Computed values

When a shorted capacitor of wurtzite Al0.67Sc0.33N (0001) on Pt(111) and under Ti(0001) (8 cation planes thick, ordered alloy with zigzag chains of the rarer cation, fcc Pt and hcp Ti strained to fit the film, single domain) is calculated with LDA on r2SCAN+rVV10 geometries (remark: not checked against measurements; an electrode reconstructed; an interface reacted; such voltages were far off in lab checks, mostly with the wrong sign), the (φn^top − φn^bottom)/e at zero displacement field is -0.83 V.
When the Mo(110)/wz-Al0.67Sc0.33N(0001)/Mo(110) heterostructure under short-circuit conditions (8 cation planes thick, ordered alloy with zigzag chains of the rarer cation, bcc Mo strained to fit the film, abrupt single-domain model, with Ru in place of the metal of the electrode's first plane at its top interface) is calculated with LDA on r2SCAN+rVV10 geometries (remark: not checked against measurements; an electrode reconstructed; such voltages were far off in lab checks, mostly with the wrong sign), the (φn^top − φn^bottom)/e at zero displacement field is 0.23 V.
When a shorted capacitor of wurtzite Al0.67Sc0.33N (0001) on Pt(111) and under Pd(111) (8 cation planes thick, ordered alloy with zigzag chains of the rarer cation, fcc Pt and fcc Pd strained to fit the film, abrupt single-domain model) is calculated with PBEsol on r2SCAN+rVV10 geometries (remark: not checked against measurements; such voltages were far off in lab checks, mostly with the wrong sign), the (φn^top − φn^bottom)/e at zero displacement field is -0.05 V.
We ran RPBE on r2SCAN+rVV10 geometries on a shorted capacitor of polar (Pca21) ZrO2 (001) between Mo(110) electrodes (8 cation planes thick, bcc Mo strained to fit the film, abrupt single-domain model, polarization counted from cubic fluorite, with 1/2 H added for each outermost cation at its top interface) (remark: not checked against measurements; such voltages were far off in lab checks, mostly with the wrong sign) and found that its (φn^top − φn^bottom)/e at zero displacement field is 0.03 V.
When a polar Pca2_1 Hf0.5Zr0.5O2(001) slab between the Ti faces of two TiN(111) electrodes shorted together (8 cation planes thick, ordered alloy, rock-salt TiN strained to fit the film, abrupt single-domain model, polarization counted from cubic fluorite, with 1/6 O removed for each outermost cation at its top interface) is calculated with RPBE on r2SCAN+rVV10 geometries (remark: not checked against measurements; a band edge is near the Fermi level in r2SCAN+rVV10, so carriers may spill into the film; electrons in the film probably pin an interface's barrier; such voltages were far off in lab checks, mostly with the wrong sign), the (φn^top − φn^bottom)/e at zero displacement field is 0.01 V.
We ran RPBE on r2SCAN+rVV10 geometries on a shorted capacitor of polar (Pca21) Hf0.5Zr0.5O2 (001) on Ti-ended TiN(111) and under Mo(110) (8 cation planes thick, ordered alloy, rock-salt TiN and bcc Mo strained to fit the film, abrupt single-domain model, polarization counted from cubic fluorite) (remark: not checked against measurements; such voltages were far off in lab checks, mostly with the wrong sign) and found that its (φn^top − φn^bottom)/e at zero displacement field is 0.84 V.
When a short-circuited Pt(111)/Hf0.5Zr0.5O2(111)/Pt(111) capacitor with the film in the ferroelectric Pca2_1 phase (6 cation planes thick, ordered alloy, fcc Pt strained to fit the film, abrupt single-domain model, polarization counted from cubic fluorite, with 1/2 H added for each outermost cation at its top interface) is calculated with TASK on r2SCAN+rVV10 geometries (remark: not checked against measurements; an electrode reconstructed; such voltages were far off in lab checks, mostly with the wrong sign), the (φn^top − φn^bottom)/e at zero displacement field is -0.28 V.
When a short-circuited Pt(001)/BaTiO3(001)/Pt(001) capacitor with a tetragonal P4mm film (17 cation layers with BaO termination, fcc Pt coherently strained to the film in-plane, ideal abrupt interfaces, single domain, full Pb substitution of the outermost cation plane at the top interface) is calculated with PBEsol on r2SCAN+rVV10 geometries (remark: not checked against measurements; such voltages were far off in lab checks, mostly with the wrong sign), the (φn^top − φn^bottom)/e at zero displacement field is -0.17 V.